First-principles data

| Compound | Space group | Case | Functional | Remark | Result |
|---|---|---|---|---|---|
| rhombohedral Cu4NaSb2 | R-3m | after r2SCAN structural relaxation | LAK | - | (ρ₀λ)_a, constant mean free path 14.2 ×10⁻¹⁶ Ω m²; ρ₀λ product along c (constant mean free path approximation) 954 ×10⁻¹⁶ Ω m²; ρ·λ (constant-MFP model, with ρ taken as 3/Tr σ) 21.2 ×10⁻¹⁶ Ω m² |
| wurtzite ZnO with Si on 4.17% of the cation sites and compensating vacancies on 4.17% of the cation sites | - | stress-free, one quasi-random Zn44Si2O48 cell, single domain | HSE06 | not checked against measurements | piezoelectric stress coefficient e33 1.06 C/m²; piezoelectric stress coefficient e31 -0.54 C/m²; piezoelectric stress coefficient e15 -0.40 C/m²; e31,f -1.02 C/m² |
| Ru adatom on a free-standing 1H-WS2 monolayer with two neighbouring V_S2 column vacancies, top and bottom S missing in each | - | - | rev-vdW-DF2 on r²SCAN+rVV10 geometries | the same calculation in r2SCAN+rVV10 missed its lab check | E_ads at the most favorable site, referenced to the isolated atom, positive for binding 5.15 eV; transition-state energy for penetration relative to the free atom -3.47 eV; energy relative to an adatom on the pristine sheet at its deepest site -2.28 eV; ΔE_TS for passing through the sheet (ref. adatom on pristine sheet) -0.60 eV |
| monoclinic HZO (HfZrO4) | Pc | Al-for-Hf substitution, polar orthorhombic phase, Hf and Zr in alternate (001) planes, charge 0, spin 1/2, about C1 symmetry, nucleus: O with 1 Al at 1.97 Å, 1 Hf at 2.04 Å and 1 Zr at 2.17 Å, 2.46 Å from the atom with the most spin | DD-PBE0 on HSE06 geometries | a lower, rearranged state exists | isotropic hyperfine interaction with the oxygen-17 nucleus -20.7 MHz; ¹⁷O anisotropic HFCC A_aniso (A∥ = A_iso + 2A_aniso) -19.8 MHz; nuclear quadrupole coupling constant of ¹⁷O -1.43 MHz; Voronoi spin population of the atom 0.117 electrons |
| SiOCH, modeled as methylated amorphous SiO2 with 2.8 Si-CH3 and 1.4 OH per nm² | - | reaction O-H* + SiH2I2 → O-SiH2I* + HI, in-plane cell area 1.45 nm², pressure of the gas 10 Pa | transition-state theory on optB88-vdW//r²SCAN+rVV10 | r2SCAN+rVV10 missed its lab check on sticking probabilities; one patch of a glass that a learned potential made; the slab may have a lower form | log10(r_net / s⁻¹) per site at 150 °C, competing reactions neglected -4.7; log10(r_net / s⁻¹) per site at 250 °C, competing reactions neglected -4.2; log10(r_net / s⁻¹) per site at 350 °C, competing reactions neglected -3.8; log10(r_net / s⁻¹) per site at 450 °C, competing reactions neglected -3.5 |
| m-hafnium oxide | - | Cr-for-Hf substitution, charge +2, spin 1, about C1 symmetry, nucleus: Cr with 6 O at 1.65 to 2.18 Å, part of the defect and with the most spin | HSE06 | transition-metal guests' couplings missed their lab check; a lower, rearranged state exists; the orbital term is left out, and may be large | weakest principal component of the chromium-53 hyperfine interaction -0.41 MHz; intermediate-magnitude principal HFCC A_ii(⁵³Cr) 3.71 MHz; largest-magnitude principal value of the ⁵³Cr hyperfine tensor 42.0 MHz; core-polarization correction to the Fermi-contact hyperfine coupling of chromium-53 33.0 MHz |
| InGaZnO4 quenched into the amorphous state at 270 K ps⁻¹ | - | O atom (bonded to 2 In and 2 Ga at 1.83 to 2.26 Å), sample 1, generated by quenching, no defect introduced | r2SCAN | such values missed their lab check; a learned potential made the glass; the sign means little, as η is near 1 | ¹⁷O C_Q 2.45 MHz; EFG asymmetry parameter η 0.97 |
| titanium-doped Hf0.5Zr0.5O2 in the polar Pca2_1 phase, Ti on 6.25% of cation sites | - | (001) thin film, in-plane biaxial strain -1%, one Hf15Zr15Ti2O64 quasirandom supercell, homogeneous ferroelectric switching with the path passing through the tetragonal polymorph | r²SCAN+rVV10 | this method missed its lab check; real films switch at far lower fields | intrinsic coercive field for forward switching, from the steepest slope of the energy path 12.0 MV/cm; ideal coercive field from the steepest point of the switching energy profile, backward 17.0 MV/cm |